Simulation summary

| Crystal | Symmetry | Case | Method | Remark | Result |
|---|---|---|---|---|---|
| Pb4Sn3S7 | Imm2 | -4.5% uniaxial strain along [100], other dimensions held | AM05 | - | theoretical band gap 0.0 eV |
| Cs2InSb | P21/m | -0.5% uniaxial strain along [010] | AM05 | doubtful | electron effective mass m* 0.59 m_0 |
| AuPd4 | I4/mmm | - | PBEsol | - | lowest zone-center optical phonon frequency (negative if imaginary) 72.44 cm-1 |
| Cs2CuAuC4 | P4/mmm | - | HSE06 | - | theoretical min. direct gap 2.767 eV |
| Cu6InSn | P-6m2 | - | HSE06 | - | theoretical band gap 0.0 eV |
| CaNiSi2 | Cmcm | - | PET-OMat-S (machine-learned potential) | - | E_form -0.6 eV/atom |
| LuIrAl | P-62m | -3.6% biaxial strain in the (0001) plane, other dimensions held | r2SCAN | - | density of states N(E) averaged over approximately EF ± 0.2 eV 0.614 states/eV per atom; strain-induced change in total energy 45.19 meV/atom; average in-plane stress (σxx + σyy)/2 (tensile > 0) -11.92 GPa |
| Cd2Zn4S5Se | P3m1 | - | PET-OMat-S (machine-learned potential) | - | E_form -0.7 eV/atom |
| Sc2MnCuGa4 | Amm2 | - | PBEsol | - | density of states N(E) averaged over approximately EF ± 0.2 eV 0.565 states/eV per atom; DOS spin polarization near EF -39.25 %; highest spin moment of any atom 2.422 μB |
| thortveitite-type Sc2Ge2O7 | C2/m | at 9 GPa | PBEsol | - | volume 12 A^3/atom |
| Mo6IrRh | Pm-3 | - | PBEsol | - | E_form -0.1 eV/atom |
| Pb2NiF6 | P-3m1 | - | WC | doubtful: it includes the strain energy of another functional's geometry | E_form -2.0 eV/atom |
| CoCu5 | P2/m | on the lattice of AlCu5 | PBEsol | - | speed of sound (longitudinal, polycrystalline) 4.722 km s⁻¹; isotropic aggregate VS 2.378 km s⁻¹; Debye temperature (elastic) 348.5 K |
| BiRhF6 | R-3 | - | SevenNet-l3i5 (machine-learned potential) | - | volume 16 A^3/atom |
| Zr3Pd4Sb2As2 | I-42m | - | MACE-MPA-0 (machine-learned potential) | without LO-TO splitting | highest-frequency Γ mode without LO–TO splitting 191 cm-1 |
| K2CdCl2Br2 | I4/mmm | - | r2SCAN | doubtful | directionally averaged hole effective mass (harmonic mean) 1.714 m_0 |
| TiTaRe3 | Fmm2 | - | MVS | - | density of states N(E) averaged over approximately EF ± 0.2 eV 0.501 states/eV per atom |
| TaAu5 | P-62m | - | HSE06 | - | theoretical band gap 0.0 eV |
| TiWCo2Si4 | P2/m | - | mBEEF | - | density of states N(E) averaged over approximately EF ± 0.2 eV 0.488 states/eV per atom; DOS spin polarization near EF 4.65 %; highest spin moment of any atom 0.610 μB |
| CuAg2NbS3Te | Cm | Cm order with 67% unlike pairs | HSE06 | - | theoretical band gap 2.2 eV |
| HfCoGe | Pnma | +4.5% biaxial strain in the (010) plane | r2SCAN | - | cell parameter a 6.736 Å; length of lattice vector b 3.726 Å; c 7.447 Å; density 11.02 g/cc; average nearest-neighbor distance 2.494 Å; smallest first-neighbour distance of cobalt 2.386 Å |
| CrWPt6 | P-6m2 | - | MACE-MPA-0 (machine-learned potential) | - | lowest zone-center optical phonon frequency (negative if imaginary) 56.77 cm-1 |
| CsPbBr3 | P4/mbm | +2.4% biaxial strain in the (001) plane | PBEsol | - | theoretical min. direct gap 1.705 eV |
| CoZn2Ge | P63/mmc | - | MACE-MPA-0 (machine-learned potential) | - | shear modulus (VRH average) 59.82 GPa; Young's modulus E in the Hill approximation 156.9 GPa; elastic stiffness constant C11 233.4 GPa; elastic stiffness constant C12 124.6 GPa; elastic stiffness constant C13 79.07 GPa; elastic stiffness constant C33 222.0 GPa |
| Fe4Co4SiGe3 | P-1 | - | PET-OMat-S (machine-learned potential) | - | isotropic aggregate VS 2.620 km s⁻¹; Debye temperature (elastic) 386.1 K |
| Sb3Se3O | P63/m | - | MACE-MPA-0 (machine-learned potential) | - | volume 27 A^3/atom |
| SmMnGe | P4/nmm | - | MACE-MPA-0 (machine-learned potential) | - | shear modulus (VRH average) 34.16 GPa; Young's modulus E in the Hill approximation 86.64 GPa; elastic stiffness constant C11 103.8 GPa; elastic stiffness constant C12 35.56 GPa; elastic stiffness constant C13 49.47 GPa; elastic stiffness constant C33 84.12 GPa |
| CsHgInCl6 | P312 | - | G0W0+BSE | - | Eb^exc of the direct-exciton ground state 1.407 eV; E_opt (first bright exciton) 4.221 eV; real part of the complex refractive index at 589 nm with excitonic effects 1.719 |
| MgZn2Cl6 | C2/m | - | r2SCAN+rVV10 | doubtful | directionally averaged hole effective mass (harmonic mean) 1.504 m_0 |
| Hf2TlC | P63/mmc | +1.5% uniaxial strain along [0001] | PBEsol | - | density of states N(E) averaged over approximately EF ± 0.2 eV 0.243 states/eV per atom; strain-induced change in total energy 2.260 meV/atom; axial stress under uniaxial loading (tensile positive) 3.320 GPa |
| LaLuAsBi | R3m | +3% biaxial strain in the (0001) plane | PET-OMAD-S (machine-learned potential) | - | volume 29 A^3/atom |
| TiMoSiC3 | P3m1 | - | PET-OMat-S (machine-learned potential) | without LO-TO splitting | highest-frequency Γ mode without LO–TO splitting 766 cm-1 |